1. Mg3La4 in Cmmm, Cd substituting for Mg, 1 in 12: GGA-PBEsol substitution energy -0.5 eV
2. PtCoSr3O6 in No. 167, Al_{Pt} center, 1 in 4: r2SCAN+rVV10 (remark: doubtful: it includes the strain energy of another functional's geometry) substitution energy -6.6 eV
3. ScLaMg6 in No. 123, Nb_{Sc} center, 1 in 4: HSE06 (remark: doubtful: it includes the strain energy of another functional's geometry) substitution energy 1.9 eV
4. ordered Cd0.5Hg0.5S0.5Se0.5 in No. 8, As_{S} center (site 1 of 4), 1 in 8: r²SCAN substitution energy 1.8 eV
5. Cu4Ni3Co in No. 115, Pt_{Co} center, 1 in 4: LDA (remark: doubtful: it includes the strain energy of another functional's geometry) substitution energy -0.6 eV
6. Zr3In2Al in P4/mmm, Tl substituting for Al, 1 in 4: HSE06 (remark: doubtful: it includes the strain energy of another functional's geometry) substitution energy 0.9 eV
7. Hf4C3O in No. 65, Si_{C} center (site 1 of 2), 1 in 12: r2SCAN+D3(BJ)+SOC (remark: doubtful: it includes the strain energy of another functional's geometry) substitution energy 4.4 eV
8. Cr2B in No. 140, C_{B} center, 1 in 8: HSE06 (remark: doubtful: it includes the strain energy of another functional's geometry) substitution energy 1.2 eV